Simulation summary

[HSE06 hybrid DFT] V2GaC in No. 194, ε_biax = -1.5% in the (0001) plane: calculated band gap = 0.00 eV